r2SCAN ΔSCF on r2SCAN+rVV10 geometries gives a Cl atom (in Cl4Ta; bonded to Ta; accepting an H bond from O) of the adsorbed product of the step O-H* + TaCl5 → O-TaCl4* + HCl on hydroxylated monoclinic ZrO2(-111), with 4.5 bridging OH per nm² (coverage 0.75 per nm²) (remark: not checked against measurements; the product may have lower forms) a core-level Cl 2p3/2 binding-energy shift (relative to Cl bonded to Ta in gaseous TaCl5, a mean over 5 such atoms) of -2.41 eV, an initial-state part of the Cl 2p3/2 shift (relative to Cl bonded to Ta in gaseous TaCl5, a mean over 5 such atoms) of -1.38 eV and a final-state (screening) part of the Cl 2p3/2 shift (relative to Cl bonded to Ta in gaseous TaCl5, a mean over 5 such atoms) of -1.03 eV. HSE06 ΔSCF on r2SCAN+rVV10 geometries gives a Cl atom (bonded to Cl) of intact adsorbed Cl2 on clean m-HfO2(-111) (coverage 0.76 per nm²) (remark: not checked against measurements; at best metastable, as a reacted form is lower; less sure, as electrons probably drifted into a level that the hole pulls down) a core-level Cl 2p3/2 binding-energy shift (relative to Cl bonded to Cl in gaseous Cl2) of -2.37 eV.